First-principles data

r²SCAN+U predicts that Cs2PuCl5 in Pnma has an electrons per atom (filled shells, Cs 5p) of 6.0, a band centre from the valence band top (filled shells, Cs 5p) of -7.65 eV, an electrons per atom (filled shells, Pu 6d) of 1.8, an electrons per atom (filled shells, Pu 5f) of 5.2, a band centre from the valence band top (filled shells, Pu 5f) of -0.54 eV and an electrons per atom (filled shells, Cl 3p) of 5.5.
r²SCAN+U gives rhombohedral MgNiCm2O6 in R-3, #148 a mean Bader charge (Mg) of 1.75 e, a mean Bader charge (Ni) of 1.56 e, a mean Bader charge (Cm) of 2.12 e and a mean Bader charge (O) of -1.26 e.
r²SCAN+rVV10 shifted to the HSE06 gap gives monoclinic AuCsCl4 in C2/c, #15 an onset of direct absorption at 1 per μm of 3.13 eV, a theoretical onset above band gap of 0.10 eV, an onset of direct absorption at 10 per μm of 3.42 eV, a direct absorption at 589 nm of 0.00 per μm and an efficiency of an ideal solar cell 0.5 μm thick by direct absorption of 3.2 %.
DFT (r2SCAN) gives rhombohedral Hf3PdS6 in R-3, #148 a mean Bader charge (Pd) of 0.26 e, a mean Bader charge (Hf) of 2.17 e and a mean Bader charge (S) of -1.13 e.
DFT (r2SCAN) gives tetragonal Zn4Au2Ca in P4_2/mnm, #136 an interband ε2 (3 eV) of 11 and an interband ε2 (5 eV) of 3.7.
r²SCAN+rVV10 gives orthorhombic InCa2Cl5 in Cmcm, #63 a distance to the next valence band of 0.00 eV.
DFT (r2SCAN) gives orthorhombic FeZr3 in Immm, #71 a formation energy of 0.04 eV per atom.
DFT (r2SCAN) gives Pd4Cu2Ag3 in C2/m a resistivity times mean free path along worst axis of 12.3 ×10⁻¹⁶ Ω m².